DFT results

(20-1)-oriented C2MoTi2 surface (C2/m, monoclinic) | r²SCAN | surface energy γ 1.82 J/m²
Sb2OSe2 (C2/m) | HSE06 | calculated bandgap 1.45 eV